Computed values

Calculations on BSe2Zr2 (P-3m1) with r2SCAN+rVV10 yield a net moment of 0.00 μB per atom.